## clean Ru(0001), reaction CHO2* → H* + CO2 at a full inhibitor layer of HCOOH (bound by HCOOH → CHO2* + ½ H2; 7.6 per nm²), 1.57 nm² cell
rev-vdW-DF2//r²SCAN+rVV10 results
remark: r2SCAN+rVV10 missed its lab check on layers' densities and losses
reaction energy (to the adsorbed products): 0.88 eV
reaction energy (to the separated products): 0.89 eV
desorption energy of the gaseous product: 0.01 eV